Simulation summary

| Formula | Case | Theory | Remark | Quadrupole coupling C_Q of ¹⁷O [MHz] |
|---|---|---|---|---|
| amorphous InGaZnO4 (cooled at 270 K/ps) | O atom (bonded to 1 In, 1 Ga and 2 Zn; 3.48 Å from the defect) at interstitial H (charge -1; as a hydroxyl; nearest metals Ga at 2.3 Å, Ga at 2.6 Å, In at 2.9 Å, Ga at 2.9 Å and Zn at 3.0 Å) | LAK on r²SCAN geometries | such values missed their lab check; a learned potential made the glass; metals trap two of the electrons, and in HSE06 such forms are almost never as stable as charge +1; includes a lasting rearrangement of the glass | 2.36 |